Compound & Symmetry & System & Theory & Normal strain ε$_{n}$ across the shear plane at γ = 21% [%] & Normal strain ε$_{n}$ across the shear plane at γ = 22.9% [%] & Normal strain ε$_{n}$ across the shear plane at γ = 24.5% [%] & Normal strain ε$_{n}$ across the shear plane at γ = 26.2% [%] & Normal strain ε$_{n}$ across the shear plane at γ = 28% [%] \\
\hline
AlN (aluminum nitride) & P6$_{3}$mc, hexagonal & ordered alloy with Fe substituting for 1 of 8 Al atoms, wurtzite, charge-neutral Al$_{7}$FeN$_{8}$ supercell, space group P3m1, (10$\bar{1}$0)[$\bar{1}$2$\bar{1}$0] shear, other stress components relaxed & r2SCAN meta-GGA & 2.8 & 3.2 & 3.4 & 3.7 & 3.9 \\